DFT results

When cubic Y₃ScAl₄ intermetallic (Im3̄m) is calculated with DFT-LDA (remark: doubtful: it includes the strain energy of another functional's geometry), the energy of mixing ΔE_mix (reference states: YAl and ScAl, both in space group Pm3̄m) is 26.89 meV atom⁻¹.